Na₂SrBe₂F₈ (R3̄m, #166), sheared by +2.4% between the [112̄0] and [11̄00] axes; DFT (PBEsol) (remark: doubtful: the cell's symmetry or starting geometry may have kept it from a lower structure); directionally averaged hole effective mass (harmonic mean): 4.328 m_0; strain energy per atom: 0.127 meV atom⁻¹
Ga2Al2As3Sb (R3m); DFT (PBEsol); elastic tensor component C44: 31.99 GPa; Voigt-Reuss-Hill Poisson ratio ν_VRH: 0.265; theoretical Vickers hardness (Hv, empirical model): 5.355 GPa; aggregate compressional wave velocity VP: 4.909 km/s; S-wave velocity of the polycrystalline material: 2.776 km/s; elastic-constant Debye temperature TD: 317.1 K
La8As2Te4SeS (C2/m); DFT (PBEsol); ΔEf: -1.8 eV atom⁻¹
Pd₂AuGa (P4₂/mmc, #131); PET-OMat-S (machine-learned potential); average volume per atom: 16 A^3/atom
Cs₂La₂SSe₃ (P3m1, #156); SevenNet-l3i5 (machine-learned potential); lowest zone-center optical phonon frequency (negative if imaginary): 26.43 1/cm
V2MnAl (P42/mmc); PET-OMat-S (machine-learned potential); ΔEf: -0.2 eV atom⁻¹
Ca₂VO₄ (I4̄2d, #122), non-spin-polarized; DFT (PBEsol); average volume per atom: 15 A^3/atom
Cu₂ZnSiS₄ (copper zinc silicon sulfide) (Ama2, #40); MACE-MPA-0 (machine-learned potential); lowest zone-center optical phonon frequency (negative if imaginary): 63.16 1/cm